{"formula": "InPd2Zr2", "sg": "P42/mnm", "xc": "DFT-r2SCAN", "calculated VBM–CBM gap [eV]": 0.00}
{"formula": "HfMg2O4", "sg": "C2/m", "xc": "GW (G0W0 from r2SCAN)", "calculated VBM–CBM gap [eV]": 6.55}